{"compound": "tetragonal Au1 Cu2 Zn1", "space_group": "#123", "method": "HISS", "bulk elastic modulus [GPa]": 127}
{"compound": "cubic Ni1 Y2 Zn1", "space_group": "#225", "method": "SOGGA", "bulk elastic modulus [GPa]": 80}
{"compound": "Mg2RuIn2Ga", "space_group": "C2/m", "method": "GGA-PBEsol", "bulk elastic modulus [GPa]": 85}
{"compound": "tetragonal Ca1 Cd3 Mg2", "space_group": "#123", "method": "MACE-MPA-0 (machine-learned potential)", "bulk elastic modulus [GPa]": 33}